Computed values

We ran r2SCAN+rVV10 on rescaled rev-vdW-DF2 geometries on the Al-terminated (001) surface of θ-CuAl2 with one first-layer Al atom replaced by H (H sits at the side of the vacancy, whose formation is included) (remark: the same calculation in rev-vdW-DF2 missed its lab check on pure metals; metastable, as the impurity lies lower away from the site) and found that its substitution energy (H taken from gaseous ½ H2, Al returned to solid Al) is 0.39 eV and its ΔE_seg (this site minus the equivalent site at 4.7 Å depth) is -1.04 eV.